Simulation summary

Hf3Co6B3Si2Ge [Fmm2] by HSE06 → computed band gap 0.00 eV
LiAlSiS4 [I-4] by TPSS → computed band gap 3.70 eV